Simulation summary

Compound & System & Method & Remark & Result \\
\hline
perovskite phase of SrTiO3 & (111) film clamped to the lattice of SrNbO3, space group Cc, pseudocubic axes a ≤ b ≤ c, single domain at 0 K and fixed strain & LDA & the same calculation in r2SCAN+rVV10 missed its lab check; the cell is polar, so this may be a frozen ferroelectric's response; omits the quantum motion that keeps real SrTiO3 non-polar & mean static permittivity 148; static permittivity normal to the film 89.5; static permittivity along a 87.8; static permittivity along b 167; static permittivity along c 190 \\
HfO2:Al (Pca2₁, 6.25% cation-site substitution, 1.56% of O sites vacant for charge balance) & (001) film, equibiaxial strain +1%, one SQS realization, cell contents Hf30Al2O63 & LDA & not checked against measurements & mean static permittivity (at fixed strain) 24.0; static permittivity normal to the film (at fixed strain) 26.8; mean optical permittivity 5.04; static permittivity along the long axis a (at fixed strain) 20.1; static permittivity along b (at fixed strain) 25.0; static permittivity along the polar axis c (at fixed strain) 26.8 \\
Dy-doped m-ZrO2 (P21/c), 6.25 cat% Dy, with 1.56% compensating O vacancies & fully relaxed, single Zr30Dy2O63 SQS & HSE06 & - & mean static permittivity (at fixed strain) 19.0; lowest principal static permittivity (at fixed strain) 16.5; middle principal static permittivity (at fixed strain) 19.5; highest principal static permittivity (at fixed strain) 21.1 \\
Sc-doped m-ZrO2 (P21/c), 18.8 cat% Sc, with 4.69% compensating O vacancies & fully relaxed, single Zr26Sc6O61 SQS & HSE06 & - & mean static permittivity (at fixed strain) 18.1; lowest principal static permittivity (at fixed strain) 15.8; middle principal static permittivity (at fixed strain) 18.5; highest principal static permittivity (at fixed strain) 20.0 \\